Simulation summary

## Mo₂Ga₂C (space group P6₃/mmc), (101̄0) slab
DFT (r2SCAN) results
surface energy γ: 1.6 J/m^2

## ordered NaMo₃Se₁.₅S₁.₅ (space group P3̄)
r2SCAN+rVV10 results
enthalpy of formation: -0.8 eV atom⁻¹

## Ti₃₁N₃₈ (space group P4̄m2)
DFT (r2SCAN) results
shear modulus μ: 53 GPa
Young's modulus: 135 GPa

## Gd₂MgHfO₆ (space group P2₁/c)
DFT (r2SCAN) results
frequency of the lowest-lying optic mode at the zone centre: 74 cm-1

## HfFeCo (space group Imma), (121) slab
DFT (r2SCAN) results
work function Φ: 4.1 eV

## Sr7Ru12O36(O2)2 (space group P1)
hybrid DFT (HSE06) results
computed minimum direct band gap: 1.85 eV

## Ba₂WRe₂O₁₂ (space group C2/c)
hybrid DFT (HSE06) results
computed E_g: 4.9 eV

## Zn₇BeTeSe₇ (space group R3m)
hybrid DFT (HSE06) results
computed E_g: 2.3 eV

## CaGa₁₂O₁₉ (space group P6₃mc)
hybrid DFT (HSE06) results
computed minimum direct band gap: 3.91 eV
computed energy gap including spin-orbit interaction: 3.91 eV
crystal density: 5.93 g/cm³
energy above the convex hull of competing phases: 34 meV per atom

## Sr₂PbO₄ (space group Pbam)
DFT-PBEsol results
magnetic moment: 0.0 μB/atom

## HfCuAu (space group P4/nmm), (112) slab
DFT (r2SCAN) results
surface energy γ: 1.7 J/m^2

## Al₇CrTa₁₆O₄₈ (space group Cmmm)
DFT (r2SCAN) results
K_0: 252 GPa

## Cu₂NiAl (space group I4/mmm)
DFT-PBEsol results
K_0: 169 GPa

## Ni4As3P2 (space group P-6m2), (0001) surface
RPBE results
ΔE_H (RPBE): -0.38 eV

## CaTiO₃ (space group R3c), ion: O, by: vacancy, directions: 3
HSE06 (on a learned potential's structures, which DFT didn't relax again where its forces were small, with any size correction from that potential's own relaxations, and in HSE06's lattice) results
remark: here with no correction for the supercell's size
E_m(V_O) for 3D percolation (HSE06): 0.38 eV

## GeAs₂O₇ (space group P2₁/c)
DFT (r2SCAN) results
crystal density: 3.69 g/cm³
energy above the convex hull of competing phases: 54 meV per atom
E_coh per atom: 4.26 eV atom⁻¹